Computed values

r2SCAN+rVV10 predicts that the reaction Mo(CO)6 → MoC6O6(NH2)* (in which the surface's Si-N bond parts, with what it took from the surface in brackets) at a full inhibitor layer of benzenethiol (bound by PhSH + NH2* → C6H5S* + NH3; 3.4 per nm²), less one molecule per cell, on amorphous Si3N4 with 4.3 NH2 and 4.3 NH per nm² (1.16 nm² cell) (remark: not checked against measurements; its edge-sharing tetrahedra may be unusually reactive; one patch of a glass that a learned potential made; the slab has a lower form) has a transition-state energy (relative to the separated reactants) of 1.08 eV, an activation barrier (from the adsorbed state) of 1.57 eV, a shift of the transition-state energy by the inhibitor (inhibited less uninhibited surface, each at its best site) of 0.09 eV and a reaction energy (from the separated reactants to the adsorbed products) of -0.37 eV.
rev-vdW-DF2//r2SCAN+rVV10 predicts that the reaction O-H* + MoCl5 → O-MoCl4* + HCl at a full inhibitor layer of ethanol (bound by EtOH + OH* → C2H5O* + H2O; 5.4 per nm²), less one molecule per cell, on a-Al2O3 slab with 7.2 surface OH per nm² (1.11 nm² cell) (remark: not checked against measurements; from a constrained structure, not a true saddle; one patch of a glass that a learned potential made; the slab has a lower form) has a transition-state energy (relative to the separated reactants) of 0.99 eV, an activation barrier (from the adsorbed state) of 1.79 eV and a shift of the transition-state energy by the inhibitor (inhibited less uninhibited surface, each at its best site) of 2.00 eV.
RPBE//r2SCAN+rVV10 predicts that the reaction Mo(NMe2)4 → Mo(NMe2)3* + NMe2* (Mo(NMe2)4 = tetrakis(dimethylamido)molybdenum) on Mo(110) (clean surface) (1.12 nm² cell) (remark: r2SCAN+rVV10 missed its lab check on barriers; a higher saddle may lie on the way; other bonds change too) has a transition-state energy (relative to the separated reactants) of -0.37 eV.
rev-vdW-DF2//r2SCAN+rVV10 predicts that the reaction Hf(NMe2)4 → Hf(NMe2)3* + NMe2* (Hf(NMe2)4 = tetrakis(dimethylamido)hafnium) at a full inhibitor layer of iodoethane (bound by EtI → C2H5* + I*; 2.7 per nm²), less one molecule per cell, on bare Cu(111) (1.48 nm² cell) (remark: not checked against measurements; the inhibitors move aside, over an unknown barrier) has a transition-state energy (relative to the separated reactants) of 0.45 eV, an activation barrier (from the adsorbed state) of 1.36 eV and a reaction energy (from the separated reactants to the adsorbed products) of 0.39 eV.
ωB97M-V//r2SCAN+rVV10 gives the reaction O-[C5H10F3Si]* + Ru(EtCp)2 → O-Ru(EtCp)* + [C5H10F3Si]EtCp (Ru(EtCp)2 = bis(ethylcyclopentadienyl)ruthenium) at a full inhibitor layer of (dimethylamino)dimethyl(3,3,3-trifluoropropyl)silane (bound by SiMe2(C2H4CF3)(NMe2) + H* → SiC5H10F3* + C2H7N; 0.7 per nm²) on methylated amorphous SiO2 (a model of SiOCH), with 2.8 Si-CH3 and 1.4 OH per nm² (1.45 nm² cell) (remark: not checked against measurements; a higher saddle may lie on the way; from a constrained structure, not a true saddle; one patch of a glass that a learned potential made; the slab may have a lower form) a transition-state energy (relative to the separated reactants) of 2.69 eV and an activation barrier (from the adsorbed state) of 3.51 eV.
optB88-vdW//r2SCAN+rVV10 predicts that the reaction [C4H7O]* + Hf(OtBu)4 → OtBu* + [C4H7O]Hf(OtBu)3* (Hf(OtBu)4 = tetrakis(tert-butoxo)hafnium) at a full inhibitor layer of butanal (bound by butanal → C4H7O* + ½ H2; 3.8 per nm²) on Ru(0001) (clean surface) (1.57 nm² cell) (remark: not checked against measurements; from a constrained structure, not a true saddle) has a transition-state energy (relative to the separated reactants) of 2.21 eV and an activation barrier (from the adsorbed state) of 3.59 eV.
optB88-vdW//r2SCAN+rVV10 predicts that the reaction [C6H5N]H* + Hf(NMe2)4 → [C6H5N]Hf(NMe2)3* + HNMe2 (Hf(NMe2)4 = tetrakis(dimethylamido)hafnium) at a full inhibitor layer of aniline (bound by aniline + OH* → C6H6N* + H2O; 4.2 per nm²), less one molecule per cell, on a-HfO2 slab with 6.7 surface OH per nm² (1.19 nm² cell) (remark: not checked against measurements; one patch of a glass that a learned potential made) has a transition-state energy (relative to the separated reactants) of 0.16 eV, an activation barrier (from the adsorbed state) of 1.32 eV, a reaction energy (from the separated reactants to the adsorbed products) of -0.26 eV and a reaction energy (from the separated reactants to the separated products) of -0.29 eV.
optB88-vdW//r2SCAN+rVV10 gives the reaction [C2H5O]* + HfCl4 → Cl* + [C2H5O]HfCl3 at a full inhibitor layer of ethanol (bound by EtOH → C2H5O* + ½ H2; 6.7 per nm²) on W(110) (clean surface) (1.48 nm² cell) (remark: not checked against measurements; a higher saddle may lie on the way; a lower path may exist; an unconfirmed saddle) a transition-state energy (relative to the separated reactants) of 1.29 eV and an activation barrier (from the adsorbed state) of 1.84 eV.
optB88-vdW//r2SCAN+rVV10 gives the reaction Ru(tmm)(CO)3 → Ru(tmm)(CO)2* + CO (Ru(tmm)(CO)3 = tricarbonyl(trimethylenemethane)ruthenium) at a full inhibitor layer of acetic acid (bound by AcOH + OH* → C2H3O2* + H2O; 4.1 per nm²), less one molecule per cell, on amorphous TiO2 with 4.1 OH per nm² (1.46 nm² cell) (remark: not checked against measurements; from a constrained structure, not a true saddle; one patch of a glass that a learned potential made) a transition-state energy (relative to the separated reactants) of 0.75 eV, an activation barrier (from the adsorbed state) of 1.72 eV and a shift of the transition-state energy by the inhibitor (inhibited less uninhibited surface, each at its best site) of 0.02 eV.
rev-vdW-DF2 on r2SCAN+rVV10 geometries gives the reaction P-O + HF → P-F + H-O of one molecule with one P-O bond in phosphorus-doped oxide (PSG) with 1 P per 8 Si (Si32P4O74 cell) (at one 1.55 Å bond picked as typical, with the attacked P bonded to 4 O, and the leaving O to 1 P and 1 Si at an angle of 147° to the bond) (remark: barely checked against measurements; the glass is a bond-switching model; other bonds change too; probably about 0.2 eV too low, to judge by coupled cluster on molecules; the highest of 3 saddles; the H passes by way of another atom; a higher saddle may lie on the way) a transition-state energy (relative to the free gas and the empty glass) of 0.89 eV and an activation barrier (from the molecule's lowest state beside the bond) of 1.39 eV.
rev-vdW-DF2//r2SCAN+rVV10 gives the reaction O-H* + HfCpCl3 → O-Hf(C5H5)Cl2* + HCl (HfCpCl3 = trichloro(cyclopentadienyl)hafnium) on Cu2O(100) with 5.6 bridging OH per nm² (a model of copper's native oxide) (1.43 nm² cell) (remark: r2SCAN+rVV10 missed its lab check on barriers) a transition-state energy (relative to the separated reactants) of -0.41 eV.
r2SCAN+rVV10 gives the reaction Mo(C6H6)2 → C12H11Mo* + H* (by C-H scission, on the surface's metal atoms) at a full inhibitor layer of butanethiol (bound by BuSH → C4H9S* + ½ H2; 5.6 per nm²) on clean TiN(100) surface (1.78 nm² cell) (remark: not checked against measurements; a structure isn't fully relaxed; from a constrained structure, not a true saddle; the inhibitors move aside, over an unknown barrier; the reference layer relaxed to a lower form) a transition-state energy (relative to the separated reactants) of 6.65 eV and a shift of the transition-state energy by the inhibitor (inhibited less uninhibited surface, each at its best site) of 6.32 eV.
PBE0-D3(BJ) on r2SCAN+rVV10 geometries gives the reaction Si-O + H2 → Si-H + H-O of one molecule with one Si-O bond in methylated silica glass (SiCOH) with three Si atoms per methyl group (simulation cell Si30C10O55H30) (at one 1.61 Å bond picked as typical, with the attacked Si bonded to 4 O, and the leaving O to 2 Si at an angle of 142° to the bond) (remark: barely checked against measurements; the glass is a bond-switching model; probably about 0.2 eV too low, to judge by coupled cluster on molecules) a transition-state energy (relative to the free gas and the empty glass) of 2.54 eV and an activation barrier (from the molecule's lowest state beside the bond) of 2.66 eV.
r2SCAN on r2SCAN+rVV10 geometries gives the reaction Si-CH3 + H2O → Si-OH + CH4 of one molecule with one Si-CH3 bond in hydrogenated amorphous silicon carbide (SiC:H) with 42% H (modelled as Si40C44H60) (at one 1.85 Å bond picked for a low transition state, with the attacked Si bonded to 4 C, and the leaving C to 3 H and 1 Si at angles of 105°, 111° and 116° to the bond) (remark: barely checked against measurements; the glass is a bond-switching model; probably about 0.2 eV too low, to judge by coupled cluster on molecules) a transition-state energy (relative to the free gas and the empty glass) of 1.84 eV and an activation barrier (from the molecule's lowest state beside the bond) of 2.14 eV.
HSE06-D3(BJ)//r2SCAN+rVV10 gives the etch step (*Si)GeCl3 + H(g) → *Si• + GeHCl3(g) (H• breaking the last Ge-Si back bond, from the Ge side) on Si(111) with one H bonded to every outermost Si atom (1.15 nm² cell) (remark: this method missed its lab check on barriers; semilocal DFT tends to lower or remove radicals' barriers; the saddle covers only a later part of the step) a transition-state energy (relative to the separated reactants) of 0.01 eV.
r2SCAN on r2SCAN+rVV10 geometries gives the reaction Si-N + HF → Si-F + H-N of one molecule with one Si-N bond in Si-rich a-SiN:H with 13 at.% H (Si52N56H16 model) (mean over 3 typical bonds) (remark: barely checked against measurements; the glass is a bond-switching model; probably about 0.2 eV too low, to judge by coupled cluster on molecules; many such bonds gave no path; at some sites the attacked bond doesn't fully break; at some sites a higher saddle may lie on the way) a transition-state energy (relative to the free gas and the empty glass) of 1.04 eV and an activation barrier (from the molecule's lowest state beside the bond) of 1.29 eV.
r2SCAN+rVV10 predicts that the reaction Si-CH3 + HCl → Si-Cl + CH4 of one molecule with one Si-CH3 bond in hydrogenated a-SiCN containing 39 atom % H (Si36N22C28H54 supercell) (at one 1.87 Å bond picked for a low transition state and for a low product, with the attacked Si bonded to 2 N and 2 C, and the leaving C to 3 H and 1 Si at angles of 110°, 111° and 113° to the bond) (remark: barely checked against measurements; the glass is a bond-switching model; probably about 0.2 eV too low, to judge by coupled cluster on molecules; the highest of 2 saddles) has a transition-state energy (relative to the free gas and the empty glass) of 0.76 eV and an activation barrier (from the molecule's lowest state beside the bond) of 0.72 eV.
r2SCAN on r2SCAN+rVV10 geometries gives the reaction Si-O + H2 → Si-H + H-O of one molecule with one Si-O bond in porous organosilicate glass (SiCOH) with two methyl groups to three Si (modelled as Si27C18O45H54) (mean over 3 typical bonds) (remark: barely checked against measurements; the glass is a bond-switching model; probably about 0.2 eV too low, to judge by coupled cluster on molecules) a transition-state energy (relative to the free gas and the empty glass) of 2.80 eV and an activation barrier (from the molecule's lowest state beside the bond) of 2.82 eV.
r2SCAN on r2SCAN+rVV10 geometries predicts that the reaction Si-O + H2O → Si-OH + H-O of one molecule with one Si-O bond in 7 at.% F-doped silica glass (SiOF) modeled as Si36F8O68 (at one 1.62 Å bond picked as typical, with the attacked Si bonded to 4 O, and the leaving O to 2 Si at an angle of 135° to the bond) (remark: barely checked against measurements; the glass is a bond-switching model; probably about 0.2 eV too low, to judge by coupled cluster on molecules) has a transition-state energy (relative to the free gas and the empty glass) of 1.47 eV and an activation barrier (from the molecule's lowest state beside the bond) of 1.76 eV.
r2SCAN+rVV10 predicts that the reaction Al-N + H2 → Al-H + H-N of one molecule with one Al-N bond in amorphous AlN (mean over 2 typical bonds) (remark: barely checked against measurements; a learned potential made the glass; probably about 0.2 eV too low, to judge by coupled cluster on molecules; the search is unsure in glasses with a metal; many such bonds gave no path; the molecule may have easier ways to react; at some sites the attacked bond doesn't fully break) has a transition-state energy (relative to the free gas and the empty glass) of 2.42 eV.
rev-vdW-DF2//r2SCAN+rVV10 predicts that the reaction Ru(tmm)(CO)3 → Ru(tmm)(CO)2* + CO* (Ru(tmm)(CO)3 = tricarbonyl(trimethylenemethane)ruthenium) on bare Ir(111) (1.02 nm² cell) (remark: r2SCAN+rVV10 missed its lab check on barriers) has a transition-state energy (relative to the separated reactants) of -2.54 eV.
r2SCAN on r2SCAN+rVV10 geometries gives the reaction Si-N + HCl → Si-Cl + H-N of one molecule with one Si-N bond in H-containing amorphous SiOCN (11 at.% H, simulated as Si40O40N18C10H14) (lowest found in a search over such bonds) (remark: barely checked against measurements; the glass is a bond-switching model; probably about 0.2 eV too low, to judge by coupled cluster on molecules; the attacked bond doesn't fully break) a transition-state energy (relative to the free gas and the empty glass) of -0.22 eV.